- In4AlGaAs4Sb2 in P1: PET-OMAD-S (machine-learned potential) formation enthalpy -0.18 eV/atom
- LaThN2I in P21/m, at 3 GPa: r²SCAN mean atomic volume 24.6 Å^3/atom
- ordered Zn0.75Hg0.25S0.5Se0.5 in R3m, No. 160: Stillinger-Weber (force field) lowest optical phonon frequency at Γ (imaginary shown as negative) 47.93 1/cm
- ordered Hf0.5Zr0.5Au in P4mm, No. 99: WC density of states N(E) averaged over approximately EF ± 0.2 eV 0.512 states/eV per atom, ⟨vF⟩ 4.723 10⁵ m/s
- HW in P63/mmc, No. 194, -4.5% (0001) biaxial strain: r²SCAN strain along the (0001) plane normal 3.618 %
- ordered Rb0.5Cs0.5AgTe in C2/m, No. 12: PET-OMAD-S (machine-learned potential) mean atomic volume 34.8 Å^3/atom
- ordered Rb0.8K0.2H in R-3m, No. 166, -2% (0001) biaxial strain: r²SCAN total (electronic + ionic) dielectric constant 7.2
- Li4SrAs2 in R-3m: GGA-PBEsol calculated band gap 0.79 eV
- OSnZn3 in Pm-3m, No. 221: HSE mean atomic volume 15.9 Å^3/atom
- O3PbTi in P21/m, No. 11, +3% biaxial strain in (100), no Poisson relaxation: GGA-PBEsol calculated band gap 3.01 eV
- ordered In0.2Ga0.6Al0.2N in R3m, No. 160: PET-OMAD-S (machine-learned potential) (remark: without LO-TO splitting) highest-frequency Γ mode without LO–TO splitting 757 1/cm
- CN2Ru2Ti in I4/mmm, No. 139, lattice fixed to that of Hf2TiCN2: GGA-PBEsol net magnetization 0.27 μB per atom
- Cu2HgSe3SnTe in Cm, No. 8, -1.5% (010) biaxial strain: r²SCAN longest Se–X distance (X = first-shell neighbor) 2.696 Å, strain along the (010) plane normal 1.389 %
- AgI4K2Tl in P2/m, No. 10: PET-OMat-S (machine-learned potential) (remark: without LO-TO splitting) highest-frequency Γ mode without LO–TO splitting 136 1/cm
- CrSnO4 in Cmmm: PET-OMat-S (machine-learned potential) mean atomic volume 11.3 Å^3/atom
- Re2FeSn3 in Cmmm, on the lattice of Mn2FeSn3: GGA-PBEsol density of states N(E) averaged over approximately EF ± 0.2 eV 0.643 states/eV per atom, spin polarisation in the vicinity of the Fermi level -28.96 %, largest atomic spin magnetic moment 1.927 μ_B